We ran DFT-HSE06 on Pd6Cu5Ge(010) surface (space group Cmmm) (18.9 Å film) and found that its calculated band gap Eg is 0.00 eV.
When Fe3GaSi2 (space group P6/mmm) is calculated with DFT (LDA), the magnetic moment is 0.66 μ_B/atom.
When Mn substituting for Ge (site 3 of 3) in CaGe2O5 (space group P-1) (1 in 8) is calculated with DFT-HSE06, the lattice parameter along the a axis is 5.393 Å, the b-axis length is 5.598 Å, the c is 6.874 Å, the average nearest-neighbor distance at the 4-coordinate dopant site is 1.762 Å and the atomic volume change ΔΩ/Ω0 is -0.526 %.
When V2Se3(010) surface (space group Cm) (20.6 Å film) is calculated with MACE-MPA-0 (machine-learned potential), the γ_surf is 0.18 J/m^2.